DFT results

crystal, system, method, remark, result
bare amorphous InGaZnO4, "surface Zn atom (bonded to 3 O, and to O of the adsorbate; 1.6 Å below the adsorbate-free surface's top heavy atom) beside intact adsorbed Si(OEt)4, coverage 0.86 per nm²", HSE06 ΔSCF on r2SCAN+rVV10 geometries, "its lab check passed, but had no case like this; one small patch, and a learned potential made the glass; its calibration, in a metal, may not carry over; at best metastable, as a reacted form is lower", "Zn 2p3/2 core-level binding energy (CLBE, from the surface's pre-adsorption vacuum level, aligned to one measured peak) 1027.48 eV"
amorphous SiO2 with 4.1 OH per nm², "reaction [C2H3O2]* + Mo(NtBu)2(NMe2)2 → NMe2* + [C2H3O2]Mo(NtBu)2(NMe2) (Mo(NtBu)2(NMe2)2 = bis(tert-butylimido)bis(dimethylamido)molybdenum) at a full inhibitor layer of acetic acid (bound by AcOH + OH* → C2H3O2* + H2O; 3.4 per nm²), 1.45 nm² cell, gas at 10 Pa", transition-state theory on optB88-vdW//r2SCAN+rVV10, "not checked against measurements; from a constrained structure, not a true saddle; one patch of a glass that a learned potential made; the slab has a lower form; with estimated vibrations", "log k (base 10, k in s⁻¹) for the surface reaction from the adsorbed state at 250 °C -0.4"